Computed values

According to RPBE on r2SCAN geometries, La on Mo's site in Mo2C (Pbcn) (rich limits set by the pure elements or spontaneous vacancies, ignoring other compounds) (remark: not checked against measurements) has a solution energy (Mo-rich, La from bulk La) of 3.15 eV and a solution energy (C-rich, La from bulk La) of 2.88 eV.
According to r2SCAN with semicore states, an O atom (bonded to 1 In and 2 Zn at 1.91 to 2.08 Å) in amorphous In-Zn-O with In:Zn = 2:1 (quenched structure 8, no defects) (remark: such values missed their lab check; a learned potential made the glass) has a quadrupole coupling C_Q of ¹⁷O of 5.30 MHz.